First-principles data

| compound | space group | system | theory | remark | result |
|---|---|---|---|---|---|
| unsupported (110) nanosheet comprising 8 cationic layers of orthorhombic Pca21-Hf₀.₅Zr₀.₅O₂ | - | polarization along c, alternating Hf/Zr cation planes, biaxially strained by +3%, bare surfaces | HSE06 on r2SCAN+rVV10 geometries | this method missed its lab check; the k-mesh can miss a band edge | E_vac − E_VBM(bulk) averaged over both surfaces 6.84 eV |
| substitutional nitrogen impurity (N_O) in amorphous InGaZnO₄ prepared by melt quenching at 3 K/ps | - | on a threefold O site with Ga neighbors at 1.89, 1.89 and 1.92 Å in the pristine host, Fermi energy at the conduction band edge, with respect to ½N₂ and ½O₂ | HSE06 | a learned potential made the glass; not checked against measurements, and a related check on crystals missed; one site in one model; includes a lasting rearrangement of the glass | formation energy in charge state +1 5.08 eV |
| trigonal YOF | - | S substitutional on F (S_F), dopant-favourable growth limit, (Δμ_S, Δμ_F) = (-0.01, -3.85) eV with respect to the elements | r2SCAN with HSE06 band edges | not checked against measurements | defect formation energy at the valence band maximum (q = +2) -0.30 eV; defect formation energy at the valence band maximum (q = +1) 1.15 eV; defect formation energy at the valence band maximum (q = 0) 3.79 eV; defect formation energy at the valence band maximum (q = -1) 5.92 eV; formation energy with the Fermi level at midgap 2.61 eV |
| (0001)-oriented β-Si₃N₄ covered by NH₂ and NH species at respective areal densities of 6.0 and 6.0 per nm² | - | etch step (*N)2(*NH)SiF + H2O(g) → (*N)2SiF(OH)···*NH2 (H2O adding across the Si-N back bond (to *NH); biaxially strained by +4%), 1.62 nm² surface cell | HSE06-D3(BJ)//r2SCAN+rVV10 | not checked against measurements | E_ads of the reactant (negative if bound) -0.40 eV; reaction energy from separated reactants to product 0.54 eV |
| NMe2Pr adsorbed on bare Cu(111) | - | coverage 1.14 per nm², intact | rev-vdW-DF2 | the same calculation in r2SCAN+rVV10 missed its lab check | E_slab+ads − E_slab − E_ads,free -0.90 eV |
| gaseous MoH6 | - | name: molybdenum hexahydride | ωB97M-V//ωB97X-D3(BJ) | - | contribution of molybdenum 4d atomic orbitals to the molecular orbital that loses an electron on vertical ionization 70 %; contribution of hydrogen 1s atomic orbitals to the molecular orbital that loses an electron on vertical ionization 28 %; root-mean-square orbital radius r_rms of the electron removed by vertical ionization 1.4 Å |
| monoclinic HfO₂ | No. 14 | N substitutional on O neighboring a N substitutional on O (N_O–N_O), charge +3, spin 1/2, on the O site with 3 Hf at a mean 2.08 Å and the O site with 3 Hf at a mean 2.08 Å, about C1 symmetry, nucleus: O with 4 Hf at 2.09 to 2.35 Å, 2.71 Å from the atom with the most spin | r2SCAN on HSE06 geometries | - | ¹⁷O quadrupolar coupling constant CQ 0.73 MHz; Voronoi spin population of the atom 0.010 electrons |
| atomic O adsorbed on fluorinated bixbyite In2O3(111), with 10.1 F per nm² | - | coverage of 0.56 nm⁻² | r2SCAN+rVV10 | one of several forms of this termination; a bond of the surface opens | substrate deformation energy E_def,sub 1.08 eV; adsorbate-surface interaction energy relative to the deformed fragments -2.85 eV; ΔEc,nl on adsorption (nonlocal dispersion term) -0.10 eV; adsorption-induced change in zero-point energy 0.08 eV; highest adsorbate harmonic frequency 893 cm⁻¹ |
| the reaction Mo(CH3)Cl3* + H* → MoCl3* + CH4* on Mo(110) | - | - | optB88-vdW//rev-vdW-DF2 | this method puts whole depositions too far uphill; a bond is so stretched that an adsorbate may be little more than its pieces | reaction energy at infinite separation of the adsorbed species 0.91 eV |
| gas-phase dissociation GaMe(NH3) → GaMe + NH3 | - | - | PBE0-D3(BJ)//ωB97X-D3(BJ) | not checked against measurements | dissociation energy at 0 K 0.33 eV |
| amorphous SiBCN with 8 at.% H (Si₂₈B₂₄N₅₄C₈H₁₀ model) | - | reaction B-N + H2 → B-H + H-N of one molecule with one B-N bond, one typical site, d(B–N) = 1.46 Å, attacked B bound to 2 N + 1 C, leaving N to 2 B + 1 Si, ∠(attacked–leaving–neighbor) = 113°, 137° | PBE0-D3(BJ) on r2SCAN+rVV10 geometries | not checked against measurements; the glass is a bond-switching model; this glass's gap and easiest reactions may be those of defects | energy of the molecular precursor state relative to the gas-phase molecule plus the empty glass -0.19 eV |
| gas-phase ion-pair formation e⁻ + SiMe(OEt) → SiMe⁺ + OEt⁻ + e⁻ | - | - | B2GP-PLYP-D3(BJ)//ωB97X-D3(BJ) | not checked against measurements | Eth (thermochemical, 0 K) 10.05 eV |